{"compound": "rhombohedral WNiMg₂O₆", "space_group": "R3, No. 146", "method": "r2SCAN+U+rVV10", "cell volume per atom [Å^3/atom]": 10.3}
{"compound": "Fe3Co7", "space_group": "P4/mmm", "method": "r2SCAN", "cell volume per atom [Å^3/atom]": 11.2}